Computed values

cubic perovskite CsCdF3 (space group Pm-3m) was studied in BLYP, where its wavenumber of the lowest-lying optical phonon at the Brillouin zone centre (negative if imaginary) equals 70.97 cm⁻¹.
Within r²SCAN+rVV10, a sheet of HfS2 is found to have a wavenumber of the lowest-lying optical phonon at the Brillouin zone centre (negative if imaginary) of 157.3 cm⁻¹.
Within SevenNet-l3i5+D3(BJ) (machine-learned potential), InGa₃Se₃S (space group P3m1) is found to have a wavenumber of the lowest-lying optical phonon at the Brillouin zone centre (negative if imaginary) of 14.91 cm⁻¹.
SnHfO₄ (space group Cmmm) (at the lattice parameters of SnGeO₄) was studied in PET-MAD-S 1.6 (machine-learned potential), where its wavenumber of the lowest-lying optical phonon at the Brillouin zone centre (negative if imaginary) equals -170.9 cm⁻¹.
Within EAM (force field), Fe5Co2PtNi2 (space group P4/mmm) (remark: doubtful: it relaxed to a cell whose proportions differ from the given one's by over 8%) is found to have a wavenumber of the lowest-lying optical phonon at the Brillouin zone centre (negative if imaginary) of 73.59 cm⁻¹.
Within PET-OMat-S (machine-learned potential), TiVSi (space group R3m) is found to have a wavenumber of the lowest-lying optical phonon at the Brillouin zone centre (negative if imaginary) of 60.20 cm⁻¹.
Within LDA, a sheet of GaS (+2.4% biaxial strain in its plane) is found to have a wavenumber of the lowest-lying optical phonon at the Brillouin zone centre (negative if imaginary) of 67.97 cm⁻¹.
Within LDA, Sc2O2Se (space group I4/mmm) is found to have a wavenumber of the lowest-lying optical phonon at the Brillouin zone centre (negative if imaginary) of 48.63 cm⁻¹.
MgGe₂ZnO₄ (space group P3m1) was studied in SevenNet-0 (machine-learned potential), where its wavenumber of the lowest-lying optical phonon at the Brillouin zone centre (negative if imaginary) equals -86.80 cm⁻¹.
CuZnSn₂O₆ (space group R3) was studied in MACE-MPA-0 (machine-learned potential), where its wavenumber of the lowest-lying optical phonon at the Brillouin zone centre (negative if imaginary) equals 104.4 cm⁻¹.
BaCaZr₂O₆ (space group Amm2) was studied in SevenNet-0 (machine-learned potential), where its wavenumber of the lowest-lying optical phonon at the Brillouin zone centre (negative if imaginary) equals -48.09 cm⁻¹.
An isolated sheet of SnGeSe₂ was studied in CHGNet 0.3.0 (machine-learned potential), where its wavenumber of the lowest-lying optical phonon at the Brillouin zone centre (negative if imaginary) equals 22.93 cm⁻¹.